melt-quenched amorphous Co54Fe20B26 by DFT (r2SCAN) (remark: a learned potential made the glass) → constant-volume specific heat (harmonic approximation, 500 K) 0.508 J g⁻¹ K⁻¹, constant-volume specific heat (harmonic approximation, 600 K) 0.518 J g⁻¹ K⁻¹
glassy Ge15As18Se67 by r²SCAN+rVV10 (remark: a learned potential made the glass) → constant-volume specific heat (harmonic approximation, 500 K) 0.316 J g⁻¹ K⁻¹, constant-volume specific heat (harmonic approximation, 600 K) 0.318 J g⁻¹ K⁻¹
amorphous La56Al44 oxide by r²SCAN+rVV10 (remark: a learned potential made the glass) → constant-volume specific heat (harmonic approximation, 500 K) 0.490 J g⁻¹ K⁻¹, constant-volume specific heat (harmonic approximation, 600 K) 0.506 J g⁻¹ K⁻¹
amorphous Ga15Sb13Te72 by r²SCAN+rVV10 (remark: a learned potential made the glass) → constant-volume specific heat (harmonic approximation, 500 K) 0.209 J g⁻¹ K⁻¹, constant-volume specific heat (harmonic approximation, 600 K) 0.210 J g⁻¹ K⁻¹
glassy Si39Sb19Te11Se31 by r²SCAN+rVV10 (remark: a learned potential made the glass) → constant-volume specific heat (harmonic approximation, 500 K) 0.330 J g⁻¹ K⁻¹, constant-volume specific heat (harmonic approximation, 600 K) 0.334 J g⁻¹ K⁻¹
glassy (ZnO)0.715(SnO2)0.249(Al2O3)0.036 by r²SCAN+rVV10 (remark: a learned potential made the glass) → constant-volume specific heat (harmonic approximation, 100 K) 0.208 J g⁻¹ K⁻¹, constant-volume specific heat (harmonic approximation, 150 K) 0.300 J g⁻¹ K⁻¹, constant-volume specific heat (harmonic approximation, 200 K) 0.372 J g⁻¹ K⁻¹, constant-volume specific heat (harmonic approximation, 250 K) 0.424 J g⁻¹ K⁻¹, constant-volume specific heat (harmonic approximation, 300 K) 0.461 J g⁻¹ K⁻¹, constant-volume specific heat (harmonic approximation, 400 K) 0.509 J g⁻¹ K⁻¹
amorphous Si74H26 at 2.096 g/cm³ by r²SCAN+rVV10 (remark: a learned potential made the glass) → constant-volume specific heat (harmonic approximation, 500 K) 0.973 J g⁻¹ K⁻¹, constant-volume specific heat (harmonic approximation, 600 K) 1.01 J g⁻¹ K⁻¹
glassy Hf0.4Si0.34Al0.26O0.748N0.748 by r²SCAN+rVV10 (remark: a learned potential made the glass) → constant-volume specific heat (harmonic approximation, 100 K) 0.132 J g⁻¹ K⁻¹, constant-volume specific heat (harmonic approximation, 150 K) 0.208 J g⁻¹ K⁻¹, constant-volume specific heat (harmonic approximation, 200 K) 0.274 J g⁻¹ K⁻¹, constant-volume specific heat (harmonic approximation, 250 K) 0.328 J g⁻¹ K⁻¹, constant-volume specific heat (harmonic approximation, 300 K) 0.371 J g⁻¹ K⁻¹, constant-volume specific heat (harmonic approximation, 400 K) 0.432 J g⁻¹ K⁻¹
glassy Si0.63Ca0.37O0.815N0.543 by r²SCAN+rVV10 (remark: a learned potential made the glass) → constant-volume specific heat (harmonic approximation, 500 K) 0.907 J g⁻¹ K⁻¹, constant-volume specific heat (harmonic approximation, 600 K) 0.957 J g⁻¹ K⁻¹
glassy (Ta2O5)0.79(Ga2O3)0.21 by r²SCAN+rVV10 (remark: a learned potential made the glass) → constant-volume specific heat (harmonic approximation, 500 K) 0.371 J g⁻¹ K⁻¹, constant-volume specific heat (harmonic approximation, 600 K) 0.385 J g⁻¹ K⁻¹
melt-quenched amorphous Fe66Co22B12 by DFT (r2SCAN) (remark: a learned potential made the glass; some cells are partly ordered) → constant-volume specific heat (harmonic approximation, 500 K) 0.465 J g⁻¹ K⁻¹, constant-volume specific heat (harmonic approximation, 600 K) 0.472 J g⁻¹ K⁻¹
glassy Si23C70H7 (at.%, ρ = 2.629 g/cm³) by r²SCAN+rVV10 (remark: a learned potential made the glass) → constant-volume specific heat (harmonic approximation, 500 K) 1.13 J g⁻¹ K⁻¹, constant-volume specific heat (harmonic approximation, 600 K) 1.25 J g⁻¹ K⁻¹
amorphous Sb31Ge7Se62 by r²SCAN+rVV10 (remark: a learned potential made the glass) → constant-volume specific heat (harmonic approximation, 100 K) 0.203 J g⁻¹ K⁻¹, constant-volume specific heat (harmonic approximation, 150 K) 0.235 J g⁻¹ K⁻¹, constant-volume specific heat (harmonic approximation, 200 K) 0.249 J g⁻¹ K⁻¹, constant-volume specific heat (harmonic approximation, 250 K) 0.257 J g⁻¹ K⁻¹, constant-volume specific heat (harmonic approximation, 300 K) 0.261 J g⁻¹ K⁻¹, constant-volume specific heat (harmonic approximation, 400 K) 0.266 J g⁻¹ K⁻¹
glassy Ge38As7Se55 by r²SCAN+rVV10 (remark: a learned potential made the glass) → constant-volume specific heat (harmonic approximation, 500 K) 0.320 J g⁻¹ K⁻¹, constant-volume specific heat (harmonic approximation, 600 K) 0.322 J g⁻¹ K⁻¹
glassy (ZrO2)0.561(Sc2O3)0.134(HfO2)0.22(Al2O3)0.085 by r²SCAN+rVV10 (remark: a learned potential made the glass) → constant-volume specific heat (harmonic approximation, 500 K) 0.532 J g⁻¹ K⁻¹, constant-volume specific heat (harmonic approximation, 600 K) 0.551 J g⁻¹ K⁻¹
amorphous Ti89Si11 oxide by r²SCAN+rVV10 (remark: a learned potential made the glass) → constant-volume specific heat (harmonic approximation, 100 K) 0.243 J g⁻¹ K⁻¹, constant-volume specific heat (harmonic approximation, 150 K) 0.395 J g⁻¹ K⁻¹, constant-volume specific heat (harmonic approximation, 200 K) 0.518 J g⁻¹ K⁻¹, constant-volume specific heat (harmonic approximation, 250 K) 0.612 J g⁻¹ K⁻¹, constant-volume specific heat (harmonic approximation, 300 K) 0.683 J g⁻¹ K⁻¹, constant-volume specific heat (harmonic approximation, 400 K) 0.778 J g⁻¹ K⁻¹
glassy Ge42As27Se31 by r²SCAN+rVV10 (remark: a learned potential made the glass) → constant-volume specific heat (harmonic approximation, 500 K) 0.325 J g⁻¹ K⁻¹, constant-volume specific heat (harmonic approximation, 600 K) 0.327 J g⁻¹ K⁻¹
glassy (HfO2)0.444(SiO2)0.321(Nb2O5)0.142(Y2O3)0.093 by r²SCAN+rVV10 (remark: a learned potential made the glass) → constant-volume specific heat (harmonic approximation, 500 K) 0.470 J g⁻¹ K⁻¹, constant-volume specific heat (harmonic approximation, 600 K) 0.490 J g⁻¹ K⁻¹
glassy (SiO2)0.596(MgO)0.34(Al2O3)0.064 by r²SCAN+rVV10 (remark: a learned potential made the glass) → constant-volume specific heat (harmonic approximation, 500 K) 1.01 J g⁻¹ K⁻¹, constant-volume specific heat (harmonic approximation, 600 K) 1.07 J g⁻¹ K⁻¹
amorphous Zr67Cu33 by DFT (r2SCAN) (remark: a learned potential made the glass) → constant-volume specific heat (harmonic approximation, 500 K) 0.299 J g⁻¹ K⁻¹, constant-volume specific heat (harmonic approximation, 600 K) 0.300 J g⁻¹ K⁻¹
amorphous Ge37Sb14Te39Se10 by r²SCAN+rVV10 (remark: a learned potential made the glass) → constant-volume specific heat (harmonic approximation, 500 K) 0.243 J g⁻¹ K⁻¹, constant-volume specific heat (harmonic approximation, 600 K) 0.244 J g⁻¹ K⁻¹
melt-quenched amorphous Co53Fe27Si8B12 by DFT (r2SCAN) (remark: a learned potential made the glass) → constant-volume specific heat (harmonic approximation, 500 K) 0.477 J g⁻¹ K⁻¹, constant-volume specific heat (harmonic approximation, 600 K) 0.484 J g⁻¹ K⁻¹
amorphous Ta54Nb36Si10 oxide by r²SCAN+rVV10 (remark: a learned potential made the glass) → constant-volume specific heat (harmonic approximation, 100 K) 0.153 J g⁻¹ K⁻¹, constant-volume specific heat (harmonic approximation, 150 K) 0.227 J g⁻¹ K⁻¹, constant-volume specific heat (harmonic approximation, 200 K) 0.284 J g⁻¹ K⁻¹, constant-volume specific heat (harmonic approximation, 250 K) 0.327 J g⁻¹ K⁻¹, constant-volume specific heat (harmonic approximation, 300 K) 0.361 J g⁻¹ K⁻¹, constant-volume specific heat (harmonic approximation, 400 K) 0.405 J g⁻¹ K⁻¹
glassy Zr0.5Hf0.3La0.2O1.502N0.265 by r²SCAN+rVV10 (remark: a learned potential made the glass) → constant-volume specific heat (harmonic approximation, 500 K) 0.403 J g⁻¹ K⁻¹, constant-volume specific heat (harmonic approximation, 600 K) 0.415 J g⁻¹ K⁻¹